{"compound": "baddeleyite-type hafnium oxide", "system": "hydrogen-nitrogen pair (H_i–N_O), on the O site with 4 Hf neighbours at a mean 2.20 Å, net spin 1 μB at charge -1 and 0 μB at charge -2, in a metastable form at charge -1", "method": "DD-r²SCAN", "remark": "one charge is never the lowest (negative U); the pair isn't bound at some charges; the host also self-traps holes; such values missed their lab check", "emission linewidth at 0 K for hole capture by the -2 charge state [eV]": 0.57}